Computed values

a single Cu adatom on two layers of pseudomorphic Ag on Mo(110); r2SCAN+rVV10 (remark: the added element's arrangement is assumed); shortest distance to an Ag atom at the most stable adsorption site 2.55 Å; elevation above the unadsorbed surface's outermost atom at the energetically lowest site 1.72 Å; Bader charge at the preferred adsorption site 0.05 e; abs(ms) of the adatom from Hirshfeld partitioning, lowest-energy adsorption site 0.00 μB
gaseous [ZnI2]2; PBE0-D3(BJ); electric dipole moment 0.02 D; highest occupied molecular orbital (HOMO) energy -7.55 eV; calculated HOMO-LUMO energy gap 5.36 eV; E_ZPVE 8.6 kJ mol⁻¹; S°_298 480 J/(mol K); ω of the strongest IR band (harmonic) 272 cm-1
Ru(0001) (clean surface), reaction MoCl5 → MoCl5* (between the inhibitors) at a full inhibitor layer of ethanol (bound by EtOH → C2H5O* + ½ H2; 5.7 per nm²), surface cell area 1.57 nm²; rev-vdW-DF2//r2SCAN+rVV10 (remark: not checked against measurements; the adsorbed precursor is ionized, so this holds only at about one per cell; the inhibitors move aside, over an unknown barrier; the top may be a constrained point on the way into the layer); ETS − EIS, with the adsorbed state as initial state (IS) 0.33 eV
gaseous SnH(NMe2)2, name: bis(dimethylamido)hydridotin; r2SCAN-D4//ωB97X-D3(BJ) (remark: not checked against measurements); IP_vert 6.64 eV; IE_ad 6.47 eV; EA_vert 1.13 eV; electron affinity (adiabatic) 1.89 eV; VDE of the anion 2.14 eV
Cu(111) (clean surface), reaction [C5H4N]* + Hf(MeCp)2Me(OMe) → Me* + [C5H4N]Hf(MeCp)2(OMe)* (Hf(MeCp)2Me(OMe) = methoxo(methyl)bis(methylcyclopentadienyl)hafnium) at a full inhibitor layer of pyridine (bound by pyridine → C5H4N* + ½ H2; 4.7 per nm²), surface cell area 1.48 nm²; optB88-vdW//r2SCAN+rVV10 (remark: not checked against measurements; from a constrained structure, not a true saddle); transition-state level, with the zero of energy at the separated reactants 4.84 eV; ETS − EIS, with the adsorbed state as initial state (IS) 5.73 eV
one F atom replacing one O atom in a-InGaZnO₄ at a reduced density of 4.75 g/cm³, on a threefold-coordinated O site with Ga (1.86, 1.89 Å) and In (2.23 Å) neighbors in the pristine host; HSE06 (relaxed in HSE06) (remark: a learned potential made the glass; not checked against measurements; one site in one model); trap depth Ec − Et (1−/1+) -0.36 eV
[WO(OH)₂(H₂O)₃]²⁺ in aqueous solution, distorted octahedral structure, 2S + 1 = 1; B3LYP-D4/C-PCM with no outer waters; d(W–O_oxo) 1.693 Å; W–O(hydroxide) bond distance 1.849 Å; distance from W to the nearest coordinated water oxygen 2.125 Å; max. tungsten–water bond length r(W–Ow) 2.240 Å
SiH₄ adsorbed on the hydroxylated bixbyite Y₂O₃ (111) surface (3.1 bridging OH nm⁻²), 0.52 intact molecules per nm²; rev-vdW-DF2//r2SCAN+rVV10 (remark: not checked against measurements); E_ads (negative for stable adsorption) -0.64 eV
clean GaN (112̄0), neutral In atom on Ga's site, 1.14 nm² supercell; ωB97M-V//r2SCAN+rVV10 (remark: r2SCAN+rVV10 missed its lab check); segregation energy from the fifth atomic layer to the top atomic layer (negative if favourable) -0.19 eV; segregation energy from the fifth atomic layer to the second atomic layer (negative if favourable) -0.03 eV; segregation energy E_seg in the third atomic layer relative to the fifth (negative if favourable) -0.07 eV; segregation energy from the fifth atomic layer to the fourth atomic layer (negative if favourable) 0.03 eV
α-Al₂O₃, oxygen vacancy neighboring substitutional chlorine on the oxygen site (VO–ClO), lowest-energy structure taken separately for each charge; r2SCAN meta-GGA (remark: the supercell may bias an open shell's anisotropy; not checked against measurements); rate of change of formation energy with (001) in-plane biaxial tensile strain at charge 0 -346 meV/%; lowest slope of formation energy vs. tensile strain among defect orientations, uniaxial stress along [100], charge 0 -149 meV/%; dE_f/dε for uniaxial stress ∥ [100] (ε > 0 in tension, q = 0, max. over orientations) -81 meV/%
N_O in amorphous In-Ga-Zn-O (In:Ga:Zn = 1:1:2), O site, original bond lengths In–O 2.04 Å, Zn–O 2.07 Å, Zn–O 2.10 Å, In–O 2.17 Å; HSE06 (relaxed in HSE06) (remark: a learned potential made the glass; not checked against measurements, and a related check on crystals missed; one site in one model); trap depth Ec − Et (0/1+) 0.63 eV; trap depth Ec − Et (1−/0) 1.04 eV; trap level Et − Ev (1−/1+) 1.73 eV; trap level Et − Ev (0/1+) 1.93 eV; trap level Et − Ev (1−/0) 1.52 eV
hydroxylated monoclinic HfO2(001), with 7.6 bridging OH per nm², O atom (in C5H7O2; bonded to C; accepting 2 H bonds from O) of reacted acetylacetone (enol) (split into C5H7O2 (on Hf) and H (on O)), coverage 0.95 per nm²; r2SCAN on r2SCAN+rVV10 geometries (remark: other products may be lower); initial-state Bader charge of O (no core hole) -1.24 e; Bader charge on core-ionised O, counting the hole's positive charge -0.74 e; ΔN_Bader of the adsorbate (core-hole state minus ground state, overestimates charge transfer) 0.15